First-principles data

AuLiTe in #186 by PBEsol+D3(BJ) (remark: without LO-TO splitting) => highest Γ-point phonon frequency 265 cm-1
ScAlN2 in Pmc21 by PBEsol (remark: without LO-TO splitting) => highest Γ-point phonon frequency 745 cm-1